Formula, Space group, System, Functional, Remark, Result, lab value
RbBrCl2, R-3m, -, evGW0@PBEsol, -, calculated widest gap near the Fermi level 5.339 eV; calculated gap between filled and empty levels 5.339 eV, -
brookite titanium(IV) oxide, Pbca, -, WC, doubtful: it includes the strain energy of another functional's geometry, energy of formation -3.2 eV/atom, "formation enthalpy = -941.8 kJ/mol, or -3.254 eV/atom (brookite, 298 K)"
SrCu4Sn2, I4/mcm, -, r²SCAN+SOC, -, density of states within about 0.4 eV of the Fermi level 0.277 states/eV per atom, -
ordered Hf1.5Ti1.5WSi4, Pm, "point defect Ni_Si (site 8 of 8), 1/16 substitution", PET-OMat-S (machine-learned potential), -, substitution energy 0.3 eV, -
Ba3NiSb2O9, P-3m1, "point defect Va_O[0] (next to 1 Ni and 1 Sb), 30 atoms per supercell, pure elements as reference", r2SCAN meta-GGA, -, defect formation energy 3.3 eV, -
Ta3WRu2, P4/mmm, -, DFT (PBEsol), -, elastic constant C33 430.5 GPa; elastic constant C44 96.42 GPa; Poisson's ratio (Hill average) 0.343; longitudinal speed of sound in a polycrystal 4.932 km/s; transverse speed of sound in a polycrystal 2.409 km/s; elastic Debye temperature 320.8 K, -
Nb2Ni, I4/mcm, "(100) facet, d_slab = 12.3 Å", HSEsol, -, density of states within about 0.2 eV of the Fermi level 0.801 states/eV per atom, -
Ba2TiFeO6, Fm-3m, "point defect Va_Ti[0], calculated in a cell of 40 atoms", DFT (PBEsol), "doubtful: the cells may be in different spin or electronic states, so their differences needn't come from the stated change", net spin moment of the cell 11.43 μB; largest spin moment on one atom 2.062 μB, -
Al2Si2O7, C2/m, "(010) facet, d_slab = 8.1 Å", DFT (PBEsol), -, ionization energy 7.7 eV, -
Mo3Ru5, P-6m2, -, HSEsol, -, density of states within about 0.4 eV of the Fermi level 0.712 states/eV per atom, -
Sb3Te2Se2, C2/m, -, DFT (PBEsol), -, energy of formation -0.1 eV/atom, -
tetragonal yttrium orthoniobate, -, -, SCAN+rVV10, doubtful: it includes the strain energy of another functional's geometry, energy of formation -3.6 eV/atom, -